DFT results

Formula; Theory; Remark; Harmonic free energy of adsorption at 10 Pa and 200 °C [eV]; Harmonic free energy of adsorption at 10 Pa and 300 °C [eV]; Harmonic free energy of adsorption at 10 Pa and 400 °C [eV]
CO adsorbed on the N/Ti-terminated TiN(100) surface; RPBE//rev-vdW-DF2; the same calculation in rev-vdW-DF2 missed its lab check on binding energies; 0.62; 0.84; 1.06